DFT results

| Compound | Space group | Method | Remark | Energy of mixing from Lu4N2O3 and Sc4N2O3 in the C2/m structure [meV/atom] |
|---|---|---|---|---|
| monoclinic Lu2Sc2N2O3 | Cm | LDA | doubtful: it includes the strain energy of another functional's geometry | 13.09 |